Relaxed structures from a DFT study of the gas-phase protolysis MnCp2 + CH3C(O)OH → Mn(CH3C(O)O)Cp + CpH

They can include metastable forms and fragments. Learned potentials proposed many of the starting structures.

A free molecule (7 C, 8 H, 1 Mn and 2 O atoms, sextet), relaxed in ωB97X-D3(BJ):
18
pbc="F F F"
Mn -0.027 -0.098 0.113
C 0.385 2.807 -2.559
H 0.779 3.719 -2.092
H -0.566 3.003 -3.072
H 1.112 2.458 -3.309
C 0.214 1.718 -1.534
O 0.933 1.705 -0.484
O -0.631 0.787 -1.725
C 0.939 -1.909 1.283
H 1.981 -2.198 1.135
C 0.459 -0.987 2.254
H 1.068 -0.435 2.971
C -0.958 -0.911 2.123
H -1.626 -0.303 2.736
C -1.354 -1.803 1.085
H -2.376 -1.986 0.751
C -0.183 -2.415 0.562
H -0.149 -3.156 -0.238

The products' complex (12 C, 14 H, 1 Mn and 2 O atoms, sextet), relaxed in ωB97X-D3(BJ):
29
pbc="F F F"
Mn 0.369 -0.803 0.115
C -1.61 1.652 -1.242
H -1.552 1.791 -2.323
C -1.372 2.58 -0.292
H -1.089 3.621 -0.459
C -1.525 1.967 1.071
H -2.322 2.454 1.661
C -1.881 0.537 0.763
H -2.128 -0.213 1.517
C -1.937 0.373 -0.586
H -2.217 -0.544 -1.111
C 1.387 -3 0.101
H 2.291 -3.18 -0.483
C 1.339 -2.554 1.45
H 2.199 -2.342 2.087
C -0.029 -2.436 1.826
H -0.399 -2.14 2.809
C -0.825 -2.815 0.707
H -1.916 -2.856 0.68
C 0.051 -3.159 -0.36
H -0.247 -3.499 -1.353
C 2.326 2.314 -1.432
H 1.553 3.032 -1.749
H 2.967 2.796 -0.684
H 2.905 2.025 -2.32
C 1.626 1.114 -0.848
O 1.202 0.194 -1.611
O 1.427 1.044 0.407
H -0.592 2.048 1.656

The reactants' complex (12 C, 14 H, 1 Mn and 2 O atoms, sextet), relaxed in ωB97X-D3(BJ):
29
pbc="F F F"
Mn 0.011 -0.643 0.243
C 0.874 -1.889 -1.68
H 0.199 -2.577 -2.192
C 1.635 -2.177 -0.504
H 1.637 -3.119 0.044
C 2.402 -1.027 -0.185
H 3.092 -0.93 0.654
C 2.129 -0.03 -1.168
H 2.649 0.929 -1.251
C 1.198 -0.574 -2.097
H 0.791 -0.068 -2.974
C 0.305 -0.08 2.643
H 1.151 0.517 2.986
C 0.244 -1.497 2.602
H 1.048 -2.179 2.883
C -1.028 -1.872 2.093
H -1.385 -2.892 1.946
C -1.765 -0.682 1.829
H -2.787 -0.627 1.452
C -0.939 0.428 2.17
H -1.223 1.48 2.109
C -2.053 2.96 -1.705
H -1.961 3.879 -1.109
H -1.851 3.224 -2.754
H -3.061 2.541 -1.609
C -1.035 1.96 -1.242
O -1.312 0.823 -0.889
O 0.208 2.43 -1.252
H 0.826 1.694 -1.043
